First-principles data

With LDA, we obtain for a nanosheet of SnSb<sub>2</sub>Te<sub>4</sub> a VBM depth below vacuum of 4.91 eV.

With LDA, we obtain for a nanosheet of InGaSe<sub>3</sub> (remark: doubtful) a VBM depth below vacuum of 6.38 eV.

With HSE06@PBE, we obtain for a sheet of HfSSe (+2.4% biaxial strain in its plane) (remark: doubtful) a VBM depth below vacuum of 6.45 eV.

Calculations on a nanosheet of ZnSnBr<sub>6</sub> with HSE06 yield a VBM depth below vacuum of 7.94 eV.